Calculations on GaV4SiN2 in P-6m2, #187 with TM (remark: doubtful: it includes the strain energy of another functional's geometry) yield a ΔH_f of -0.86 eV per atom. Calculations on SrZnO2 (strontium zinc oxide) in Pnma, #62 (under 4 GPa pressure) with r²SCAN yield a lowest zone-center optical phonon frequency (negative if imaginary) of 39.87 cm⁻¹.